DFT results

- amorphous multicomponent oxide with In, Ga and Zn cations in a mole ratio of 4:2:3, O atom (neighbours Zn at 1.98 Å (which has 4 O), Zn at 2.01 Å (5 O), In at 2.13 Å (5 O), In at 2.24 Å (5 O); 2.95 Å from the defect) at an O vacancy (charge +1; the missing O was bonded to 4 In; nearest metals In at 2.2 Å, In at 2.3 Å, In at 2.4 Å, In at 2.5 Å and In at 3.2 Å): LAK on r²SCAN geometries (remark: a learned potential made the glass; it may ionize in a larger cell; this form is never the stable one in HSE06) site-projected s spin magnetisation (PAW sphere) 0.005 electrons, p-orbital spin population in the atom's PAW sphere 0.036 electrons
- bond-breaking step MoCl4* → MoCl3* + Cl* on silicon-precovered molybdenum (110), 10.7 Si nm⁻², slab area 1.12 × 10⁻¹⁴ cm² per cell: harmonic transition-state theory on rev-vdW-DF2 (remark: this method missed its lab check on clean surfaces' barriers; may be too fast, as any rise to the separated fragments isn't counted) log10(k1/s⁻¹), forward step, T = 200 °C 11.6, log10(k1/s⁻¹), forward step, T = 300 °C 11.8, log10(k1/s⁻¹), forward step, T = 400 °C 11.9, log10 of the probability of reaction per surface impingement from the gas at 300 °C 0.0
- Zr substituting for Al at the Σ9 (221)[1-10] symmetric tilt grain boundary in CsCl-type NiAl, zirconium at an areal density of one atom per 0.25 nm² of interface, tensile loading normal to the interface at 0 K, no transverse strain allowed, 56-site bicrystal with a minimum width of 4.0 Å and interfaces 14 Å apart: r²SCAN (remark: not checked against measurements; a lower structure of the boundary may exist; the boundary with Zr gave way in part first, so it may depend much on the loading steps; too small to tell from the scatter between runs) ideal tensile strength change Δσ_max/σ_max(clean GB) -3.1 %
- Y(OH)2(H2O)-OY(OH)2(H2O) cluster model of Y2O3 at the second transition state of yttrium–oxygen bond scission by HF2⁻ in aqueous medium, 3 further explicit waters, etchant at 1 mol/L, a path on which the metal first binds the new group; at this point: Y-F forms: B3LYP-D4/C-PCM r(Y–O_leaving) 2.294 Å, imaginary frequency magnitude 113 cm⁻¹, bond-forming Y–F distance 3.060 Å, angle between the incoming and leaving groups at the reaction center 72 degrees